DFT results

With PBE, we obtain for Al2TaNbO8 (space group Cm) (+3.6% biaxial strain in the (001) plane) a conduction-band effective mass of 1.70 m₀.
Calculations on a two-dimensional (2D) nanosheet of germanium(II) sulfide with WC yield a conduction-band effective mass of 0.17 m₀.
Calculations on osmium(VIII) oxide (space group C2/c, no. 15) with rev-vdW-DF2 yield a conduction-band effective mass of 2.38 m₀.
Calculations on molybdenum sulfoselenide (space group C2/m, no. 12) (biaxially strained by -1% in the (100) plane) with GFN1-xTB (tight binding) (remark: doubtful: it relaxed to a cell whose proportions differ from the given one's by over 8%) yield a conduction-band effective mass of 1.22 m₀.
With GLLB-SC, we obtain for W2SSeTe2 (space group P3m1) (-3% biaxial strain in the (0001) plane) a conduction-band effective mass of 0.50 m₀.
Calculations on ZrS2 (space group P-3m1) (-0.5% biaxial strain in the (0001) plane) with LDA yield a conduction-band effective mass of 0.51 m₀.
Calculations on beta-zirconium chloronitride (biaxially strained by -4.5% in the (0001) plane) with rev-vdW-DF2 yield a conduction-band effective mass of 0.74 m₀.
Calculations on AlGaB₂N₄ (space group P-42m, no. 111) with PBEsol yield a conduction-band effective mass of 0.54 m₀.
With LDA, we obtain for pyrochlore Pb₂Nb₂O₇ (biaxially strained by -2.4% in the (001) plane) a conduction-band effective mass of 0.90 m₀.
With PBE, we obtain for Mg₅ZnO₆ (space group P-6m2, no. 187) a conduction-band effective mass of 0.35 m₀.
Calculations on Cs₂HfBr₃I₃ (space group R3m, no. 160) with r2SCAN (remark: doubtful) yield a conduction-band effective mass of 1.42 m₀.
Calculations on In₄GaP₄As (space group Cm, no. 8) (biaxially strained by +2% in the (001) plane) with GLLB-SC yield a conduction-band effective mass of 0.07 m₀.
With SCAN, we obtain for PbFCl (space group P6₃/mmc, no. 194) (uniaxial [0001] strain of +1%) (remark: doubtful) a conduction-band effective mass of 0.42 m₀.
With optB88-vdW, we obtain for Mg₂ZnO₃ (space group I4/mmm, no. 139) (biaxially strained by +0.8% in the (001) plane) a conduction-band effective mass of 0.29 m₀.
With PBEsol, we obtain for Pb₂HfSnO₆ (space group I4mm, no. 107) (at 2 GPa) a conduction-band effective mass of 0.31 m₀.
With TASK, we obtain for wurtzite gallium(III) phosphide (space group P6₃mc, no. 186) (uniaxial [1-100] strain of +1%) (remark: doubtful) a conduction-band effective mass of 0.32 m₀. In the lab, GaP (F-43m) shows an electron mass of 0.25 m_e (n-type, cyclotron mass, B along [100], pulsed-field cyclotron resonance).
Calculations on antifluorite dilithium selenide with PBE yield a conduction-band effective mass of 0.38 m₀.
With LDA, we obtain for Sn2GeSiO8 (space group C2/m) a conduction-band effective mass of 0.25 m₀.
With r2SCAN, we obtain for Mg₃Cd₃Zn₂O₈ (space group Pmm2, no. 25) (biaxially strained by -1.5% in the (001) plane) a conduction-band effective mass of 0.24 m₀.
With PW91, we obtain for SrCaZr₂O₆ (space group P4/mmm, no. 123) a conduction-band effective mass of 0.50 m₀.
With PBEsol+D3(BJ), we obtain for Al4TeSe2S (space group P3m1) (on the lattice of Ga4TeSe2S) a conduction-band effective mass of 0.41 m₀.
With PBE, we obtain for Rh2O3(II)-type indium sesquioxide a conduction-band effective mass of 0.12 m₀. Experiment gives In2O3 (Ia-3) an electron mass of 0.3 m_e (crystalline).
With LDA, we obtain for Cs₃AgO (space group P6₃/mmc, no. 194) (biaxially strained by -2% in the (10-10) plane) (remark: doubtful) a conduction-band effective mass of 0.52 m₀.
Calculations on h-BN (space group P63/mmc) (+2% uniaxial strain along [11-20], other dimensions held) with GFN1-xTB (tight binding) yield a conduction-band effective mass of 0.72 m₀.